DFT results

At the OFR2 level, ZnRh$_2$Ca$_2$ (space group Immm, No. 71) shows a density of electronic states g(E) within roughly 0.2 eV on either side of the Fermi level of 0.630 states/eV per atom.
According to DFT (PBEsol), La3Al2 (space group Immm) (on the lattice of La3In2) (remark: without LO-TO splitting) has an ω$_{max}$(Γ) of 264 cm⁻¹.
According to DFT-LDA, ZnHgMg$_2$Te$_3$Se (space group Pm, No. 6) has an average electron effective mass of 0.10 m0.
At the r2SCAN+D4 level, lithium caesium sulphate (space group F-43m, No. 216) shows a lowest zone-centre optic mode frequency (negative when imaginary) of 63.31 cm⁻¹, a mean clamped-ion dielectric constant of 2.276, a zero-frequency electronic refractive index (directional average) of 1.509 and a birefringence Δn (n$_e$ − n$_o$) of 0.000.
At the DFT (PBEsol) level, discandium carbide (space group P-3m1, No. 164) (-0.5% biaxial strain in the (0001) plane) shows a V/N of 17.4 Å3/atom.
At the DFT (PBEsol) level, RhFe$_2$V (space group I4/mmm, No. 139) (remark: doubtful) shows a theoretical density of 9.403 g/cm³, an average distance from each atom to its closest neighbor of 2.529 Å, a cell length a of 3.576 Å, a c-axis length of 7.335 Å and a ⟨d$_{NN}$⟩ (V site, 12-fold coordination) of 2.550 Å.
At the r2SCAN meta-GGA level, B$_3$As$_2$Sb (space group P3m1, No. 156) (-1.5% biaxial strain in the (10-10) plane) shows a c-axis length of 8.458 Å, a theoretical density of 5.678 g/cm³, an average distance from each atom to its closest neighbor of 2.073 Å, a smallest first-neighbour distance of arsenic of 2.029 Å, a largest As–ligand distance in the first coordination shell of 2.129 Å and a strain component in the direction normal to (10-10) of 0.499 %.
At the HSE06 hybrid DFT level, GaLuK$_2$O$_4$ (space group P2/m, No. 10) shows a calculated minimum direct band gap of 4.252 eV.
According to DFT (PBEsol), HfMnF$_6$ (space group Fm-3m, No. 225) has a calculated bandgap of 2.64 eV.
According to DFT (PBEsol), GaBP$_2$ (space group R3m, No. 160) (remark: doubtful: the gap is so narrow that the bands may be inverted) has an average electron effective mass of 0.31 m0.
At the HSE06+D3(BJ) level, InZn3GaSe6 (space group R3m) shows an average electron effective mass of 0.13 m0.
According to r2SCAN meta-GGA, Cu$_2$BaSiS$_4$ (space group I-42m, No. 121) (remark: without LO-TO splitting) has an ω$_{max}$(Γ) of 513 cm⁻¹.
At the DFT-LDA level, Ge2Y2S5 (space group P-3m1) shows an elastic modulus C$_{13}$ of 26.40 GPa, an elastic modulus C$_{33}$ of 67.22 GPa, an elastic modulus C$_{44}$ of 15.45 GPa and a Voigt-Reuss-Hill Poisson ratio ν$_{VRH}$ of 0.279.
According to MACE-MPA-0 (machine-learned potential), NiTiHfSi$_3$ (space group Amm2, No. 38) has a V/N of 14.9 Å3/atom.
At the DFT-LDA level, CsAgAlF6 (space group C2) (on the lattice of RbAgAlF6) shows a calculated bandgap of 0.00 eV.
At the r2SCAN+D3(BJ) level, Hf2ZrTiS4Se4 (space group C2/m) shows a V/N of 23.1 Å3/atom.